Q: What does r2SCAN+rVV10 give for the reaction O-H* + ZrCp(NMe2)3 → O-Zr(C5H5)(NMe2)2* + HNMe2 (first ligand exchange) on hydroxylated anatase TiO2(001) with 4.7 terminal OH/nm² (1.28 nm² slab cell) (remark: a more strongly bound state lies off this path; an electron probably moves on adsorption; charge probably enters the slab's conduction band, so it's sensitive to the k-mesh and method; the surface has already gained unpaired spins)?
A: The zero-point vibrational energy (ZPVE) correction to the adsorption energy of the reactant before it reacts is -0.01 eV.

Task: estimate the r2SCAN+rVV10 result for the reaction O-Hf(C5H5)2Me* + H2O → O-Hf(C5H5)2(OH)* + CH4 (co-reactant's ligand exchange; following O-H* + HfCp2Me2 → O-Hf(C5H5)2Me* + CH4; the grafted Hf is bonded to one O of the surface) on hydroxylated (101) surface of α-cristobalite SiO2, 4.9 OH nm⁻², all single silanols (1.63 nm² slab cell).
Answer: zero-point vibrational energy (ZPVE) correction to the adsorption energy of the reactant before it reacts 0.13 eV and ΔE_ZPE of the overall reaction, from separated reactants to separated products 0.04 eV

Task: estimate the r2SCAN+rVV10 result for the etch step (*N)SiF3 + HF(g) → *NH + SiF4(g) (HF breaking the last Si-N back bond; once the site has reacted with 2 HF; the site also has a dative bond) on β-Si3N4(0001) passivated by 6.0 NH2 and 6.0 NH per nm² (lateral cell area of 1.50 nm²) (remark: other bonds change too; the reference surface relaxed to a lower form).
Answer: ΔZPE_ads (before reaction) 0.02 eV and zero-point contribution to the reaction energy with reactants and products both at infinite separation 0.09 eV

Q: What does r2SCAN+rVV10 give for the etch step CF3I(g) → I and CF3, at the surface (CF3I breaking its C-I bond) on single-layer MoS2 with one upper-sublayer S vacancy per 16 upper-sublayer S atoms (periodic slab with a lateral area of 1.40 nm²)?
A: The zero-point vibrational energy (ZPVE) correction to the pre-reaction adsorption energy is 0.01 eV and the ZPE correction to the reaction energy (separated reactants → product) is -0.01 eV.

Task: estimate the r2SCAN+rVV10 result for the reaction AlCl3 → AlCl2* + Cl* (dissociative adsorption) on clean (111) surface of Cu (0.88 nm² slab cell).
Answer: zero-point vibrational energy (ZPVE) correction to the adsorption energy of the reactant before it reacts 0.00 eV and zero-point energy correction to the reaction energy from the separated reactants to the product -0.01 eV

Task: estimate the r2SCAN+rVV10 result for the etch step (*Ge)(*GeH)2Ge• + HCl(g) → (*Ge)(*GeH)2GeCl + H(g) (the dangling bond taking Cl from HCl) on Ge(110) with every top Ge atom bearing a single H (lateral cell area of 1.36 nm²).
Answer: ΔZPE_ads (before reaction) 0.02 eV and zero-point contribution to the reaction energy with reactants and products both at infinite separation -0.15 eV

Q: What does r2SCAN+rVV10 give for the reaction Si2Cl6 → SiCl3* + SiCl3* (dissociative adsorption; SiCl3 = trichlorosilyl) on bare α-Al2O3(0001) (1.37 nm² cell)?
A: The zero-point vibrational energy (ZPVE) correction to the adsorption energy of the reactant before it reacts is 0.02 eV and the zero-point energy correction to the reaction energy from the separated reactants to the product is 0.00 eV.

Task: estimate the r2SCAN+rVV10 result for the reaction N-GaMe2* + N → N-GaMe(CH2)* + NH (hydrogen abstraction by a radical; following N-H* + GaMe3 → N-GaMe2* + CH4; the grafted Ga is bonded to one N and one NH2 of the surface) on (10-10) face of GaN with all outermost Ga singly NH2-terminated and all outermost N singly H-terminated (periodic cell with a 0.99 nm² cross section) (remark: no other adsorption site was searched).
Answer: ΔZPE of adsorption prior to reaction 0.01 eV